Crystal	System	Functional	d_min(H_ads···Si_surf), nonbonded [Å]	Largest adsorption-induced change in C-H bond length [Å]	Largest-magnitude change in C-C bond length on adsorption (signed) [Å]
C2H6 adsorbed on α-cristobalite SiO2(101) with 4.9 F per nm²	molecular adsorption, coverage 0.61 nm⁻²	r2SCAN+rVV10	3.12	0.001	0.001